DFT results

tetragonal AuWTa(100) (space group P4/nmm), 4.9 Å thick | GGA-PBEsol | density of states N(E) averaged over approximately EF ± 0.2 eV 0.646 states/eV per atom
tetragonal Ag3Ba2Se2S2(100) (space group I4/mmm), 9.5 Å thick | r²SCAN | density of states N(E) averaged over approximately EF ± 0.2 eV 0.282 states/eV per atom